According to transition-state theory on optB88-vdW//r2SCAN+rVV10, the reaction RuCp2 → C10H9Ru* + H* (by C-H scission; RuCp2 = bis(cyclopentadienyl)ruthenium) on bare (0001) face of ruthenium (1.01 nm² cell, gas at 10 Pa) (remark: r2SCAN+rVV10 missed its lab check on sticking probabilities; a higher saddle may lie on the way) has a lg(k_rev/s⁻¹), T = 250 °C of 7.9 and a log10 of the reaction probability at 250 °C of 0.0. At the transition-state theory on optB88-vdW//r2SCAN+rVV10 level, the reaction Hf(NMe2)4 → C8H23HfN4* + H* (by C-H scission; Hf(NMe2)4 = tetrakis(dimethylamido)hafnium) at a full inhibitor layer of 1-hexyne (bound by BuCCH → C6H9* + ½ H2; 5.4 per nm²), less one molecule per cell, on bare (110) face of tungsten (1.48 nm² cell, gas at 10 Pa) (remark: not checked against measurements; a product has no bond to the surface, and might desorb; with estimated vibrations) shows a lg(k_rev/s⁻¹), T = 250 °C of 4.0. According to transition-state theory on optB88-vdW//r2SCAN+rVV10, the reaction [C5H7O2]* + HfCpCl3 → Cl* + [C5H7O2]Hf(C5H5)Cl2* (HfCpCl3 = trichloro(cyclopentadienyl)hafnium) at a full inhibitor layer of acetylacetone (enol) (bound by Hacac → C5H7O2* + ½ H2; 2.7 per nm²) on bare (111) face of copper (1.48 nm² cell, gas at 10 Pa) (remark: not checked against measurements; a product has no bond to the surface, and might desorb; from a constrained structure, not a true saddle; the top may be a constrained point on the way into the layer; with estimated vibrations) has a lg(k_rev/s⁻¹), T = 250 °C of -7.5. According to transition-state theory on rev-vdW-DF2//r2SCAN+rVV10, the reaction TiCl4 → TiCl3* + Cl* at a full inhibitor layer of butanethiol (bound by BuSH → C4H9S* + ½ H2; 5.6 per nm²) on clean (100) surface of TiN (1.78 nm² cell, gas at 10 Pa) (remark: not checked against measurements; from a constrained structure, not a true saddle; other bonds change too; the inhibitors move aside, over an unknown barrier; the reference layer relaxed to a lower form; the top may be a constrained point on the way into the layer; with estimated vibrations) has a lg(k_rev/s⁻¹), T = 250 °C of 0.2.